crystal	symmetry	functional	remark	average band velocity magnitude at EF [10⁵ m/s]
In2 N1 Sb1	No. 115	PW91	-	5.251
GaBNSb	P3m1	LDA	doubtful	8.697